r2SCAN run on InGaZnO4 in the amorphous phase, O atom (bonded to 3 In at 2.07 to 2.18 Å), defect-free, quenched sample 2 (remark: such values missed their lab check; a learned potential made the glass) finished: C_Q(¹⁷O) = 6.21 MHz, EFG asymmetry parameter η = 0.30